First-principles data

crystal & symmetry & method & E$_{form}$ [eV atom⁻¹] \\
\hline
NiZrSi$_{2}$ & P4/nmm & r²SCAN & -0.7 \\